First-principles data

Ti4SiN3 (P6_3/mmc, no. 194) was studied in phonons alone in r2SCAN, at 300 K, where its electronic mean free path ℓ at T = 300 K from r²SCAN, with any spin–orbit coupling correction included equals 3.4 nm and its electron-phonon resistivity ρe-ph at T = 300 K equals 36.89 micro-ohm cm. When ZrSi2 (Cmcm) is measured, the resistivity is 35 μΩ cm. C49 zirconium disilicide was studied in phonons alone in r2SCAN, at 300 K, where its electronic mean free path ℓ at T = 300 K from r²SCAN, with any spin–orbit coupling correction included equals 15.0 nm and its electron-phonon resistivity ρe-ph at T = 300 K equals 17.06 micro-ohm cm. ScBC (P6_3/mmc, no. 194) was studied in phonons alone in r2SCAN, at 300 K, where its electronic mean free path ℓ at T = 300 K from r²SCAN, with any spin–orbit coupling correction included equals 31.1 nm and its phonon-limited electrical resistivity at 300 K (r2SCAN, including any spin-orbit correction) equals 6.45 micro-ohm cm. Within phonons alone in r2SCAN, at 300 K, Y6N5 (C2/m, no. 12) is found to have an electronic mean free path ℓ at T = 300 K from r²SCAN, with any spin–orbit coupling correction included of 11.4 nm and an electron-phonon resistivity ρe-ph at T = 300 K of 27.84 micro-ohm cm. Hf4MoIr3 (I4/mmm) was studied in the Boltzmann equation for a metal (on r2SCAN's electron-phonon coupling, with PBEsol's spin-orbit correction), where its electronic mean free path ℓ at T = 300 K from r²SCAN, with any spin–orbit coupling correction included equals 9.1 nm, its phonon-limited electrical resistivity at 300 K (r2SCAN, including any spin-orbit correction) equals 22.84 micro-ohm cm, its electrical resistivity of a square nanowire 8 nm wide at 300 K (r2SCAN, with any SOC correction) equals 35.9 micro-ohm cm, its Drude relaxation time at 300 K (r2SCAN, with any spin-orbit correction) equals 11.8 fs, its resistivity anisotropy ρ_max/ρ_min equals 1.76 and its minimum eigenvalue of the electron-phonon resistivity tensor ρe-ph at 300 K equals 19.56 micro-ohm cm. Pd2Sc5 (Cccm, no. 66) was studied in phonons alone in r2SCAN, at 300 K, where its electronic mean free path ℓ at T = 300 K from r²SCAN, with any spin–orbit coupling correction included equals 2.7 nm and its phonon-limited electrical resistivity at 300 K (r2SCAN, including any spin-orbit correction) equals 98.66 micro-ohm cm. Within phonons alone in r2SCAN, at 300 K, Rh3Ca2P (R-3m, no. 166) is found to have an electronic mean free path ℓ at T = 300 K from r²SCAN, with any spin–orbit coupling correction included of 5.0 nm and a phonon-limited electrical resistivity at 300 K (r2SCAN, including any spin-orbit correction) of 36.50 micro-ohm cm. Within phonons alone in r2SCAN, at 300 K, Ni2CaGe2 (I4/mmm, no. 139) is found to have an electronic mean free path ℓ at T = 300 K from r²SCAN, with any spin–orbit coupling correction included of 6.1 nm and an electron-phonon resistivity ρe-ph at T = 300 K of 18.30 micro-ohm cm. Within the Boltzmann equation for a metal (on r2SCAN's electron-phonon coupling, with PBEsol's spin-orbit correction), ZrHf3N4 (P6_3/mmc, no. 194) is found to have an electronic mean free path ℓ at T = 300 K from r²SCAN, with any spin–orbit coupling correction included of 4.8 nm, an electron-phonon resistivity ρe-ph at T = 300 K of 47.21 micro-ohm cm, an electrical resistivity of a square nanowire 8 nm wide at 300 K (r2SCAN, with any SOC correction) of 46.1 micro-ohm cm, a Drude relaxation time at 300 K (r2SCAN, with any spin-orbit correction) of 6.7 fs, a r2SCAN electrical resistivity anisotropy ratio (max/min, including any SOC correction) of 1.85 and an electrical resistivity due to phonon scattering at 300 K in the direction of highest conductivity (r²SCAN plus any spin-orbit coupling correction) of 32.73 micro-ohm cm. Al2CoY (Cmcm, no. 63) was studied in phonons alone in r2SCAN, at 300 K, where its electronic mean free path ℓ at T = 300 K from r²SCAN, with any spin–orbit coupling correction included equals 4.0 nm and its electron-phonon resistivity ρe-ph at T = 300 K equals 36.10 micro-ohm cm. Within phonons alone in r2SCAN, at 300 K, ErCu2Ga2 (P4/nmm) is found to have an electronic mean free path ℓ at T = 300 K from r²SCAN, with any spin–orbit coupling correction included of 6.9 nm and an electron-phonon resistivity ρe-ph at T = 300 K of 15.14 micro-ohm cm. Zr5Ge3 (P63/mcm) was studied in phonons alone in r2SCAN, at 300 K, where its electronic mean free path ℓ at T = 300 K from r²SCAN, with any spin–orbit coupling correction included equals 6.4 nm and its phonon-limited electrical resistivity at 300 K (r2SCAN, including any spin-orbit correction) equals 42.37 micro-ohm cm. Within phonons alone in r2SCAN, at 300 K, Al2Nb3C (P4_132, no. 213) is found to have an electronic mean free path ℓ at T = 300 K from r²SCAN, with any spin–orbit coupling correction included of 5.2 nm and a phonon-limited electrical resistivity at 300 K (r2SCAN, including any spin-orbit correction) of 71.81 micro-ohm cm. In3SbTe2 (Immm) was studied in the Boltzmann equation for a metal (on r2SCAN's electron-phonon coupling, with PBEsol's spin-orbit correction), where its electronic mean free path ℓ at T = 300 K from r²SCAN, with any spin–orbit coupling correction included equals 10.0 nm, its phonon-limited electrical resistivity at 300 K (r2SCAN, including any spin-orbit correction) equals 18.29 micro-ohm cm, its electrical resistivity of a square nanowire 8 nm wide at 300 K (r2SCAN, with any SOC correction) equals 27.3 micro-ohm cm, its Drude relaxation time at 300 K (r2SCAN, with any spin-orbit correction) equals 8.4 fs, its r2SCAN electrical resistivity anisotropy ratio (max/min, including any SOC correction) equals 1.30 and its electrical resistivity due to phonon scattering at 300 K in the direction of highest conductivity (r²SCAN plus any spin-orbit coupling correction) equals 16.14 micro-ohm cm. Pt3CaGe (P4mm, no. 99) was studied in the Boltzmann equation for a metal (on r2SCAN's electron-phonon coupling, with PBEsol's spin-orbit correction), where its electronic mean free path ℓ at T = 300 K from r²SCAN, with any spin–orbit coupling correction included equals 18.9 nm, its electron-phonon resistivity ρe-ph at T = 300 K equals 12.13 micro-ohm cm, its electrical resistivity of a square nanowire 8 nm wide at 300 K (r2SCAN, with any SOC correction) equals 23.4 micro-ohm cm, its Drude relaxation time at 300 K (r2SCAN, with any spin-orbit correction) equals 23.6 fs, its r2SCAN electrical resistivity anisotropy ratio (max/min, including any SOC correction) equals 1.62 and its electrical resistivity due to phonon scattering at 300 K in the direction of highest conductivity (r²SCAN plus any spin-orbit coupling correction) equals 9.03 micro-ohm cm. Within the Boltzmann equation for a metal (on r2SCAN's electron-phonon coupling, with PBEsol's spin-orbit correction), Pt7LuSr2P3 (I-4m2, no. 119) is found to have an electronic mean free path ℓ at T = 300 K from r²SCAN, with any spin–orbit coupling correction included of 5.9 nm, an electron-phonon resistivity ρe-ph at T = 300 K of 71.07 micro-ohm cm, an electrical resistivity of a square nanowire 8 nm wide at 300 K (r2SCAN, with any SOC correction) of 78.2 micro-ohm cm, a Drude relaxation time at 300 K (r2SCAN, with any spin-orbit correction) of 13.0 fs, a r2SCAN electrical resistivity anisotropy ratio (max/min, including any SOC correction) of 3.50 and an electrical resistivity due to phonon scattering at 300 K in the direction of highest conductivity (r²SCAN plus any spin-orbit coupling correction) of 54.15 micro-ohm cm. Within the Boltzmann equation for a metal (on r2SCAN's electron-phonon coupling, with PBEsol's spin-orbit correction), Hf4ScN4 (I4/m, no. 87) is found to have an electronic mean free path ℓ at T = 300 K from r²SCAN, with any spin–orbit coupling correction included of 5.6 nm, a phonon-limited electrical resistivity at 300 K (r2SCAN, including any spin-orbit correction) of 33.50 micro-ohm cm, an electrical resistivity of a square nanowire 8 nm wide at 300 K (r2SCAN, with any SOC correction) of 40.9 micro-ohm cm, a Drude relaxation time at 300 K (r2SCAN, with any spin-orbit correction) of 8.8 fs, a r2SCAN electrical resistivity anisotropy ratio (max/min, including any SOC correction) of 1.43 and an electrical resistivity due to phonon scattering at 300 K in the direction of highest conductivity (r²SCAN plus any spin-orbit coupling correction) of 26.78 micro-ohm cm.